Simulation summary

[optB88-vdW] TiPBr, 2D form, uniaxially strained in-plane by +3%, normal to a shortest lattice vector, remaining dimensions unchanged (remark: doubtful): density of states within about 0.2 eV of the Fermi level = 0.152 states/eV per atom
[WC] hafnium ditelluride (P-3m1, no. 164): density of states within about 0.2 eV of the Fermi level = 0.306 states/eV per atom, mean Fermi velocity = 5.227 10⁵ m/s